DFT results

monoclinic hafnium(IV) oxide, F_O–Sn_Hf pair, net charge +1, at the O lattice position having 3 Hf atoms 2.04 to 2.14 Å away
functional: DFT (r2SCAN)
mean QTAIM charge q(O) of 2 atoms 3.1 Å from the centre of the defect: -1.31 e
mean QTAIM charge q(O) of 2 atoms 3.2 Å from the centre of the defect: -1.34 e
net Bader charge of one oxygen atom located 3.6 Å from the center of the defect, for the lower-valued of 2 kinds of site there: -1.35 e
Bader charge of one O atom 3.6 Å from the defect center (higher value of the 2 types at that distance): -1.29 e
Bader effective charge of an individual O atom at a distance of 3.7 Å from the defect center: -1.30 e
Bader effective charge of an individual O atom at a distance of 3.8 Å from the defect center: -1.35 e

amorphous SiO2 with 4.1 Si-CH3 per nm², O atom (in C11H20O2; bonded to H and C; donating an H bond to O) of reacted 2,2,6,6-tetramethyl-3,5-heptanedione (enol) (turned into C12H23O2 (with CH3 from the slab, on Si)), coverage 0.34 per nm²
functional: r²SCAN on r²SCAN+rVV10 geometries
remark: one small patch, and a learned potential made the glass; other products may be lower
ground-state QTAIM charge of O: -1.27 e
net Bader charge of the core-ionized oxygen atom, core-hole charge included: -0.80 e
increase in the adsorbate's Bader electron population with the core hole (an overestimate of the charge transfer): 0.15

amorphous Al2O3 with 7.2 OH groups/nm², surface O atom (bonded to 3 Al; 2.8 Å below the surface's top heavy atom; O-Al 1.76 to 1.85 Å; one of 6 alike)
functional: r²SCAN on r²SCAN+rVV10 geometries
remark: one small patch, and a learned potential made the glass; the surface is metastable, as it has a lower form
ground-state QTAIM charge of O: -1.66 e
net Bader charge of the core-ionized oxygen atom, core-hole charge included: -0.93 e
spread of the O 1s initial-state shifts across like atoms (highest minus lowest): 0.46 eV